Task: estimate the DFT-PBEsol result for Rb3NbO4 (Imm2) (remark: doubtful).
Answer: hole mass (harmonic mean over directions) 3.925 m_e

Q: What does MS1 give for PdCs₂H₆ (Fm3̄m, No. 225)?
A: The electron effective mass is 0.98 electron masses.

Q: What does r2SCAN+D3(BJ) give for Sc₂S₂Se (R3̄m, No. 166)?
A: The hole mass (harmonic mean over directions) is 0.937 m_e.

Q: What does DFT-r2SCAN give for spinel cadmium aluminate (Fd3̄m, No. 227) (remark: without LO-TO splitting)?
A: The highest zone-center phonon is 791 cm⁻¹.

Q: What does DFT-PBEsol give for Rb2MgCdF6 (Fm-3m)?
A: The lowest optical phonon at the zone centre (negative if imaginary) is 70.01 cm⁻¹, the mean electronic relative permittivity is 2.348, the long-wavelength refractive index (mean over directions) is 1.532 and the birefringence (extraordinary less ordinary index) is 0.000.

Q: What does PET-OMat-S (machine-learned potential) give for AgNb₈ (I4/mmm, No. 139) (biaxially strained by -1% in the (001) plane) (remark: without LO-TO splitting)?
A: The highest zone-center phonon is 215 cm⁻¹.

Q: What does DFT-HSE06 give for GeSi5 (I-4m2)?
A: The computed band gap is 1.13 eV.

Task: estimate the DFT-PBEsol result for SnCoSi (P2₁/m, No. 11).
Answer: volume 15.5 Å³ per atom